DFT results

Within RPBE, TiHfN [Pmn2_1] is found to have a computed band gap of 0.00 eV.